First-principles data

NpF4 (space group I41/amd) / r²SCAN / atomic volume 16.1 A^3/atom
Hf3Co2Ni3 (space group P-62m, no. 189) / SevenNet-0 (machine-learned potential) (remark: doubtful: it relaxed to a cell whose proportions differ from the given one's by over 8%; without LO-TO splitting) / ω_max(Γ) 260 cm-1
TaTiSi (space group P4/nmm, no. 129) / HISS / atomic volume 16.2 A^3/atom
Sn2PtS3Se3 (space group P3m1, no. 156), under uniaxial strain of +1% in the [1-100] direction / SCAN+rVV10 / theoretical min. direct gap 1.411 eV